monoclinic CuGaO2 (#4) / DFT (r2SCAN) / density: 5.76 g/cm³ / cohesive energy: 4.44 eV/atom [experiment: CuGaO2 (R-3m): density 6.034 g/cm³ (X-ray)]